First-principles data

According to B2GP-PLYP-D3(BJ)//ωB97X-D3(BJ), the gas-phase dissociative electron attachment e⁻ + PCl2(OSiMe3) → PCl(OSiMe3) + Cl⁻ (remark: not checked against measurements) has a thermochemical threshold energy at 0 K of -0.07 eV. At the PBEsol on rescaled r²SCAN geometries level, an added oxygen atom in amorphous Ta4N (in one cell, at the highest saddle of the easiest endless path, with nearby atoms Ta 1.99, Ta 2.00, Ta 2.09 Å away, without zero-point energy) (remark: not checked against measurements; for H in metallic glasses such barriers are mostly above the measured ones; a learned potential made the glass) shows an activation energy of permeation (per atom, from triplet O2 gas) of -1.85 eV and an activation energy of diffusion of 2.26 eV.